| Formula | Symmetry | Theory | Remark | Mixing energy relative to SrTiO3 and BaTiO3 in the R-3c structure [meV per atom] |
|---|---|---|---|---|
| BaSrTi2O6 | Fm-3m, no. 225 | DFT (r2SCAN) | doubtful: the cell and its end members may not have kept one structure | 7.813 |